First-principles data

Compound & System & Functional & Remark & E_B(Hf 4f7/2) − E_B(substrate Hf 4f7/2) [eV] \\
\hline
pristine (-111) facet of m-HfO2 & Hf atom (in Cl2Hf; bonded to 2 Cl, and to 3 O of the surface) of the adsorbed product of the step HfCl3* → HfCl2* + Cl* (earlier: HfCl4 dissociates at its bond to Cl), coverage 0.76 × 10¹⁴ cm⁻² & PBEsol ΔSCF on r2SCAN+rVV10 geometries & its lab check passed, but had no case like this; the product may have lower forms; less sure for a transition metal in a compound & 0.11 \\